Formula  Symmetry  Case  Method  Result  measured
Zr  -  (111) film, about 10 Å thick  PBEsol  lattice parameter a 3.157 angstrom; average nearest-neighbor distance 3.041 angstrom; thickness between the outermost atoms 7.488 angstrom  -
ordered Sn0.5Si0.5O2  Cmmm, no. 65  N substituting for O (4-fold site), +3% equibiaxial strain parallel to (010), a {110} plane of the underlying tetragonal lattice, N doping level 12.5%  PBE  lattice parameter a 6.516 angstrom; lattice constant b 6.519 angstrom; lattice parameter c 3.067 angstrom; average bond length at the dopant site (4 nearest neighbors) 2.081 angstrom; ΔV_atom/V_atom 0.741 %  -
Co2Pd  Immm  Ni substituting for Co, 25% Ni  PBEsol  lattice parameter a 2.606 angstrom; lattice constant b 3.475 angstrom; lattice parameter c 7.937 angstrom; average bond length at the dopant site (12 nearest neighbors) 2.564 angstrom; ΔV_atom/V_atom -0.021 %  -
ZnMgSi2O6  R3, no. 146  -  LDA  lattice parameter a 4.719 angstrom; lattice parameter c 13.54 angstrom  -
ordered MgS0.5Te0.5  Cm, no. 8  Bi substituting for Te (site 1 of 2), 25% Bi substitution  PBE  lattice parameter a 15.68 angstrom; lattice constant b 4.242 angstrom; lattice parameter c 7.672 angstrom; average bond length at the dopant site (4 nearest neighbors) 2.823 angstrom; ΔV_atom/V_atom 0.656 %  -
NiPt2Te3  C2/m, no. 12  -  PBEsol  lattice parameter a 17.17 angstrom; lattice constant b 3.935 angstrom; lattice parameter c 7.887 angstrom; theoretical density 10.70 g cm⁻³; average nearest-neighbor distance 2.543 angstrom; β (conventional cell) 104.3 degrees  -
ordered InSe0.5S0.5  R3m, no. 160  -  PBE+D3(BJ)  lattice parameter a 3.959 angstrom; lattice parameter c 48.97 angstrom; theoretical density 5.106 g cm⁻³; average nearest-neighbor distance 2.598 angstrom; mean interlayer distance 8.161 angstrom  -
NiAs-type AlP  P63/mmc  under -0.5% of biaxial strain in the (0001) plane  PBEsol  lattice parameter a 3.552 angstrom; lattice parameter c 5.773 angstrom  -
RuWO4  Cmmm, no. 65  N substituting for O (next to 2 Ru and 1 W), -2% (010) epitaxial strain ({110} in tetragonal indexing), dopant fraction 1/16  PBE  lattice parameter a 6.681 angstrom; lattice constant b 6.961 angstrom; lattice parameter c 2.774 angstrom; average bond length at the dopant site (3 nearest neighbors) 1.909 angstrom; ΔV_atom/V_atom 0.001 %  -
ordered CdSe0.375Te0.625  Pm, no. 6  In substituting for Cd (site 6 of 8), 12.5% In substitution  r²SCAN  lattice parameter a 7.849 angstrom; lattice constant b 4.644 angstrom; lattice parameter c 14.93 angstrom; average bond length at the dopant site (4 nearest neighbors) 2.790 angstrom; ΔV_atom/V_atom 1.969 %  -
sodium tetrabromogallate  Cmcm, no. 63  -  PBE+D3(BJ)  lattice parameter a 10.24 angstrom; lattice constant b 7.468 angstrom; lattice parameter c 10.30 angstrom; theoretical density 3.476 g cm⁻³; average nearest-neighbor distance 2.461 angstrom; Na–neighbour distance averaged over the 4 closest atoms 2.987 angstrom  -
Ga2CS  R3m, no. 160  -  PBE  lattice parameter a 3.540 angstrom; lattice parameter c 18.67 angstrom; theoretical density 4.512 g cm⁻³; average nearest-neighbor distance 2.106 angstrom; minimum atomic pair distance r_min 1.990 angstrom  -
yttrium scandate  P21/m, no. 11  -  r²SCAN  lattice parameter a 5.838 angstrom; lattice constant b 3.775 angstrom; lattice parameter c 5.877 angstrom; theoretical density 4.692 g cm⁻³; average nearest-neighbor distance 2.095 angstrom; β (conventional cell) 96.35 degrees  YScO3 (perovskite, Pnma): density 4.931 g/cm³ (from unit-cell volume)
ordered CdSe0.5Te0.5  P3m1, no. 156  Cl substituting for Se, site fraction 1/9  r²SCAN  lattice parameter a 4.522 angstrom; lattice parameter c 7.332 angstrom; average bond length at the dopant site (4 nearest neighbors) 2.893 angstrom; ΔV_atom/V_atom 1.368 %  -
ordered InP0.8Sb0.2  I-4m2, no. 119  Mg substituting for In (site 3 of 3), 10% Mg substitution  PBEsol  lattice parameter a 4.193 angstrom; lattice parameter c 30.60 angstrom; average bond length at the dopant site (4 nearest neighbors) 2.530 angstrom; ΔV_atom/V_atom -0.664 %  -
ordered AlP0.6Sb0.4  I-4m2, no. 119  Zn substituting for Al (site 2 of 3), 10% Zn substitution  PBEsol  lattice parameter a 4.006 angstrom; lattice parameter c 29.34 angstrom; average bond length at the dopant site (4 nearest neighbors) 2.396 angstrom; ΔV_atom/V_atom -0.598 %  -